{"formula": "LaRhAl4Si2", "sg": "P4/mmm", "xc": "TASK", "density of states within about 0.4 eV of the Fermi energy [states/eV per atom]": 0.252}
{"formula": "Mn2Fe3Co4Ni3", "sg": "Cm", "xc": "SOGGA", "remark": "doubtful", "density of states within about 0.4 eV of the Fermi energy [states/eV per atom]": 1.358, "near-EF spin polarization [%]": -12.36, "maximum site-projected spin moment [μ_B]": 2.272}
{"formula": "MgLa2YO", "sg": "P4/mmm, #123", "case": "neutral Y-on-Mg antisite defect, 40 atoms per supercell", "xc": "TM", "density of states within about 0.4 eV of the Fermi energy [states/eV per atom]": 0.862}
{"formula": "W5Al6", "sg": "Cmmm, #65", "xc": "MS-PBEl", "density of states within about 0.4 eV of the Fermi energy [states/eV per atom]": 0.531}